When Th3Tl5 (space group Cmcm, #63) is calculated with r2SCAN meta-GGA, the shear modulus is 30 GPa and the Young's modulus is 79 GPa.
We ran r2SCAN meta-GGA on ZnAl10O16 (space group Cm, #8) and found that its shear modulus is 114 GPa and its Young's modulus is 290 GPa.
When Ag2SiP2 (space group I-42d, #122) is calculated with r2SCAN meta-GGA, the shear modulus is 41 GPa and the Young's modulus is 107 GPa.
When PtTe5 (space group P-3m1, #164) is calculated with r²SCAN+rVV10, the shear modulus is 24 GPa and the Young's modulus is 59 GPa.